PrMg2Ni8Pd [R-3m], (11-20) surface | DFT (r2SCAN) | work function φ 3.86 eV
LaPt₂Zn₉ [#141], (110) face | DFT (r2SCAN) | work function φ 3.62 eV
Pd13B2 [P-1], (01-1) surface | DFT (r2SCAN) | work function φ 4.56 eV
Nb₂PtAl₃ [#194], (213̄0) face | r²SCAN+rVV10 | work function φ 4.18 eV
D023 ZrAl₃, (114) face | DFT (r2SCAN) | work function φ 4.26 eV [experiment: ZrAl3 (phase not stated): work function 3.31 eV (1400 K, approximate)]
Hf₂Be₂Tl [#127], (210) face | DFT (r2SCAN) | work function φ 4.56 eV
Cs₄Au [#65], (311) face | r²SCAN+rVV10 | work function φ 1.95 eV
B2 RhGa, (210) face | DFT (r2SCAN) | work function φ 4.59 eV
η2-CuAl [#12], (201̄) face | DFT (PBEsol) | work function φ 4.28 eV
LiLaBi2 [P4/nmm], (112) surface | DFT (r2SCAN) | work function φ 4.05 eV
Li2CuGe [F-43m], (110) surface | r²SCAN+rVV10 | work function φ 4.00 eV
BaRu₂Sb₂ [#139], (001) face | r²SCAN+rVV10 | work function φ 1.68 eV
Sb2TeS6 [C2/m], (20-1) surface | r²SCAN+D4 | work function φ 5.65 eV
Y₃BBr₃ [#214], (310) face | DFT (r2SCAN) | work function φ 2.73 eV
YZr4Ru5 [P4/mmm], (111) surface | DFT (r2SCAN) | work function φ 3.82 eV
HfNiBi [#216], (110) face, NM calculation | DFT (r2SCAN) | work function φ 4.16 eV
TiMoN₂ [#59], (111) face | DFT (r2SCAN) | work function φ 4.14 eV
A15 Mo₃Ir, (100) face | DFT (PBEsol) | work function φ 4.58 eV
La2Cu5Ga3 [Ibam], (130) surface | DFT (r2SCAN) | work function φ 3.58 eV
Ti₃CO₂ [#70], (103) face | DFT (r2SCAN) | work function φ 2.51 eV
Ti₃Ge [#82], (110) face | DFT (LDA) | work function φ 3.92 eV
Zr₆ZnGa [#200], (111) face | DFT (r2SCAN) | work function φ 3.48 eV
CaPd₆Bi [#123], (110) face | DFT (r2SCAN) | work function φ 4.02 eV
BaGaGe [P63/mmc], (10-13) surface | DFT (r2SCAN) | work function φ 3.05 eV